First-principles data

H/Si6/CH3 slab with −3% strain and hole doping of 16.5×10¹² cm⁻² by VASP (PBE, rigid bands) → Stark shift of the gap -103 meV
4H-SiC crystal grown in hydrogen (10^−1 bar, 1600 °C, anion share 1) with Al incorporated at 10^17.8 cm⁻³ and then heat-treated at 1200 °C by our DFT code (r²SCAN) (remark: hydrogen from H2 or its compound with the anion, whichever gives it the lower chemical potential) → log10 of the holes per cm³ 17.31, acceptor level 0.160 eV, supersaturation -1.46 eV
AlB2-type Ga2Ba (space group P6/mmm, hexagonal), (10-10) surface by PBE → work function 2.3 eV
⅔ CH3 + ⅓ SiH3 on Si(111) at +2.5% strain by PBEsol → grafting energy 0.246 eV per site